DFT results

ωB97X-D3(BJ) predicts that gaseous GeCl2(py)⁺ (doublet, cation of: dichloro(pyridine)germanium) has a center–ligand internuclear distance R(Ge–Cl) of 2.111 Å, a d(Ge–N) of 1.976 Å, a Cl–Ge–Cl angle of 113 °, a smallest chlorine–germanium–nitrogen angle of 103 ° and a largest Cl–Ge–N bond angle of 104 °. ωB97X-D3(BJ) predicts that the bimolecular gas-phase insertion step SiCl2 + GeCl4 → GeCl3SiCl3 has a d(Ge-Cl) for the reacting bond of reactant 1 of 2.11 Å, a MBO of the reacting Ge–Cl bond in reactant 1 of 1.12 and a net charge on the Ge atom in reactant 1 by Hirshfeld partitioning of 0.42 e. B3LYP-D4/C-PCM gives the first intermediate in the aqueous cleavage of the Ge-Cl bond of Ge(OH)3-Cl by OH⁻ (3 further explicit waters, etchant at 1 mol/L, associative path; at this point: adduct) a Ge–Cl distance to the leaving group of 2.386 Å. ωB97X-D3(BJ) gives gaseous GeCl(OH)3 (name: chlorotrihydroxygermane) a d(Ge–Cl) of 2.141 Å, a center–ligand internuclear distance R(Ge–O) of 1.748 Å, an angle between the Ge–Cl and Ge–O bonds of 110 ° and an O–Ge–O angle of 109 °. PBE0-D3(BJ) predicts that gaseous GeCl2 has a d_Ge-Cl (central atom-ligand bond) of 2.182 Å, a central Ge atomic charge from intrinsic atomic orbitals of 0.61 e and a QTAIM atomic charge q(Ge) at the central atom of 1.14 e. ωB97X-D3(BJ) gives the homogeneous gas reaction GeCl4 + SiCl3 → GeCl3 + SiCl4 (abstraction route) a d(Ge-Cl) for the reacting bond of reactant 1 of 2.11 Å, a MBO of the reacting Ge–Cl bond in reactant 1 of 1.12 and a net charge on the Ge atom in reactant 1 by Hirshfeld partitioning of 0.42 e. ωB97X-D3(BJ) predicts that the transition state of the gas-phase ligand exchange GeCl4 + AlH3 → GeHCl3 + AlH2Cl (singlet path) has a length of the breaking Ge–Cl bond of 2.20 Å, a Mayer bond index of the breaking Ge···Cl bond of 0.82, a length of the breaking Al–H bond of 1.61 Å, a Mayer bond index of the breaking Al···H bond of 0.72, an interatomic distance R(Ge-H) of the incipient bond of 2.21 Å and a Mayer bond order of the developing germanium–hydrogen bond of 0.22. ωB97X-D3(BJ) gives gaseous GeCl(OMe) (name: chloro(methoxo)germanium) a d(Ge–Cl) of 2.208 Å, a d(Ge–O) of 1.759 Å and an angle between the Ge–Cl and Ge–O bonds of 101 °. ωB97X-D3(BJ) predicts that gaseous GeCl2(OH2)⁺ (doublet, cation of: aquadichlorogermanium) has a center–ligand internuclear distance R(Ge–Cl) of 2.094 Å, a d(Ge–O) of 2.012 Å, a Cl–Ge–Cl angle of 118 ° and an angle between the Ge–Cl and Ge–O bonds of 98 °. ωB97X-D3(BJ) predicts that gaseous GeCl2(NMe2)⁺ (singlet, cation of: dichloro(dimethylamido)germanium) has a center–ligand internuclear distance R(Ge–Cl) of 2.054 Å, a d(Ge–N) of 1.728 Å, a Cl–Ge–Cl angle of 118 ° and an angle between the Ge–Cl and Ge–N bonds of 121 °. ωB97X-D3(BJ) gives the homogeneous gas-phase silylation step GeCl4 + Si2H6 → GeCl3SiH3 + SiH3Cl a d(Ge-Cl) for the reacting bond of reactant 1 of 2.11 Å, a MBO of the reacting Ge–Cl bond in reactant 1 of 1.12, a net charge on the Ge atom in reactant 1 by Hirshfeld partitioning of 0.42 e, a length of the reacting Si–Si bond in the second reactant of 2.33 Å, a Si-Si Mayer bond order (reacting bond, second reactant) of 0.95 and a Hirshfeld charge q(Si) at the reaction centre of the second reactant of 0.2 e. ωB97X-D3(BJ) gives gaseous GeCl(OH)2 (name: chlorodihydroxogermanium) a d(Ge–Cl) of 2.177 Å, a center–ligand internuclear distance R(Ge–O) of 1.767 Å, an angle between the Ge–Cl and Ge–O bonds of 110 ° and an O–Ge–O angle of 102 °. B3LYP-D4/C-PCM predicts that the second transition state in the aqueous cleavage of the Ge-Cl bond of Ge(OH)3-Cl by F⁻ (3 further explicit waters, etchant at 1 mol/L, associative path; at this point: Ge-Cl breaks) has a Ge–Cl distance to the leaving group of 2.923 Å and an unsigned wavenumber of the imaginary mode of 66 1/cm. ωB97X-D3(BJ) gives the transition state of the gas-phase silylation GeCl4 + SiHCl3 → GeCl3SiCl3 + HCl (singlet path) a length of the breaking Ge–Cl bond of 2.53 Å, a Mayer bond index of the breaking Ge···Cl bond of 0.53, a length of the breaking H–Si bond of 1.76 Å, a Mayer bond index of the breaking H···Si bond of 0.35, an interatomic distance R(Ge-Si) of the incipient bond of 2.75 Å and a Mayer bond order of the developing germanium–silicon bond of 0.44. PBE0-D3(BJ) gives gaseous GeCl a d_Ge-Cl (central atom-ligand bond) of 2.172 Å, a central Ge atomic charge from intrinsic atomic orbitals of 0.29 e and a QTAIM atomic charge q(Ge) at the central atom of 0.58 e. ωB97X-D3(BJ) predicts that gaseous GeCl(NMe2)2⁻ (singlet, anion of: chlorobis(dimethylamido)germanium) has a d(Ge–Cl) of 2.392 Å, a minimum center–ligand bond length r(Ge–N) of 1.901 Å, a longest center-to-ligand Ge–N distance of 1.939 Å, a smallest chlorine–germanium–nitrogen angle of 94 °, a largest Cl–Ge–N bond angle of 99 ° and a N–Ge–N angle of 94 °.